First-principles data

Crystal; Space group; observed; Method; Result
Mg4HgS5; R3m; -; r2SCAN; hole mass (in the ab plane) 0.72 m_e
UNb3O10; Fddd; -; r2SCAN+U; hole mass (along a) 36 m_e
(H3O)TcO4; P1; -; r2SCAN+rVV10; "hole mass (at 19° from [01−1]) 3.7 m_e; hole mass (at 9° from b) 5.9 m_e; hole mass (at 7° from the normal to the bc plane) 16 m_e"
Cs2SiB4S9; C2; -; r2SCAN+rVV10; "hole mass (at 19° from [101]) 1.7 m_e; hole mass (along b) 3.3 m_e; hole mass (at 4° from [10−1]) 4.5 m_e"
Y2Te2S; Ibam; -; r2SCAN+rVV10; "hole mass (along c) 0.16 m_e; hole mass (along b) 0.48 m_e; hole mass (along a) 0.77 m_e"
Cs2PuB2O7; C2/c; -; r2SCAN; "hole mass (along b) 3.7 m_e; hole mass (along [101]) 4.5 m_e"
Rb3SrMg2Cl9; P-3m1; -; r2SCAN+rVV10; "hole mass (in the ab plane) 2.1 m_e; hole mass (along c) 2.6 m_e"
C7H14N4OS; P-1; -; r2SCAN+rVV10; hole mass (at 30° from [11−1]) 20 m_e
C16H16N2O3; P-1; -; r2SCAN+rVV10; "hole mass (at 7° from a) 5.1 m_e; hole mass (at 5° from b) 6.3 m_e"
K3NS2O6·H2O; P-1; -; r2SCAN; hole mass (along [101]) 9.1 m_e
silver sulfide (Ag2S); Cmcm; "Ag2S (α, monoclinic, P21/c): hole mass = 7.8 m_e (density-of-states); Ag2S (β): hole mass = 0.23 m_e"; r2SCAN; "hole mass (along b) 0.29 m_e; hole mass (along a) 1.0 m_e; hole mass (along c) 2.8 m_e"
RbLuGeS3; P21/m; -; r2SCAN+rVV10; "hole mass (along b) 0.42 m_e; hole mass (along [101]) 1.5 m_e"
TlBiMn2O6; R3; -; r2SCAN+U; "hole mass (in the ab plane) 0.47 m_e; hole mass (along c) 0.90 m_e"
AmB2O4Cl; P-1; -; r2SCAN; "hole mass (at 13° from c) 19 m_e; hole mass (at 13° from the normal to the bc plane) 24 m_e"
SrThV2O8; I-4m2; -; r2SCAN; "hole mass (in the ab plane) 3.2 m_e; hole mass (along c) 5.3 m_e"
Tl3In3SnBr8; R-3m; -; r2SCAN+rVV10; "hole mass (in the ab plane) 0.45 m_e; hole mass (along c) 0.40 m_e"